DFT results

| formula | space group | case | functional | remark | net magnetic moment μ [Bohr magnetons per atom] |
|---|---|---|---|---|---|
| MnCoNi | P3m1 | -3% biaxial strain in the (0001) plane | DFT (PBEsol) | doubtful | 0.1 |